DFT results

aqueous [Hf(H3SiO4)2(OH)3(H2O)]⁻, octahedral, singlet, ligand bound by 2 O, protonated at O ×6; ligand, in any protonation state: silicate by ωB97M-V/SMD//B3LYP-D4 with no outer waters → q_IAO(Hf) 1.68 e, mean intrinsic atomic orbital (IAO) charge per H3SiO4 ligand -0.67 e, IAO group charge averaged over the hydroxide ligands -0.51 e, intrinsic atomic orbital (IAO) charge of the aqua ligand 0.19 e, partial charge on the most positive H atom from intrinsic atomic orbital analysis 0.439 e